Simulation summary

ordered Al$_{0.8}$Ga$_{0.2}$N (Immm), (001) plane strained biaxially by -3.6%, remaining dimensions unchanged | PET-OMAD-S+D3(BJ) (machine-learned potential) | energy relative to the unstrained cell: 49.97 meV/atom | mean in-plane stress, positive in tension: -29.13 GPa
ordered Ba$_{0.5}$Sr$_{0.5}$MoO$_{4}$ (Pm), (100) plane strained biaxially by +1.6%, remaining dimensions unchanged | r2SCAN+SOC | energy relative to the unstrained cell: 2.771 meV/atom | mean in-plane stress, positive in tension: 1.629 GPa
BeCdGe2As4 (I-4), +1% uniaxial strain along [001] | DFT-PBEsol | energy relative to the unstrained cell: 0.498 meV/atom | uniaxial stress, positive in tension: 0.728 GPa
SnPbIn$_{2}$Rb$_{2}$ (P4mm), sheared by +5.4% between the [001] and [110] axes | DFT-PBEsol | energy relative to the unstrained cell: 2.282 meV/atom | shear stress: 0.392 GPa